Simulation summary

Formula, Symmetry, System, Theory, Net spin moment of the cell [μB], Largest spin moment on one atom [μB]
monoclinic Hf2ZrN4, #6, "neutral interstitial N (N_i), 28-atom cell", DFT (PBE), 1, 0.220
tetragonal ordered Hf0.5Zr0.5Ge0.5Sn0.5O4, #82, "neutral H at an interstitial site (H_i), 24-atom cell", DFT (PBE), 1, 0.743